First-principles data

r²SCAN ΔSCF on r²SCAN+rVV10 geometries gives a surface Co atom (bonded to 9 Co, and to 2 O of the adsorbate; 0.3 Å above the adsorbate-free surface's top heavy atom) beside the adsorbed product of the step O2 → O* + O* (O2 dissociates at its O-O bond) on bare Co(0001) slab (areal coverage of 1.19 per square nanometer) (remark: the product may have lower forms; about the mean of a spin-split line) a binding energy offset of the cobalt 2p3/2 photoemission peak from the substrate's own peak of 0.06 eV, an initial-state contribution to the Co 2p3/2 core-level shift relative to the substrate peak of 0.04 eV and a screening component of the substrate-referenced cobalt 2p3/2 binding-energy shift of 0.02 eV.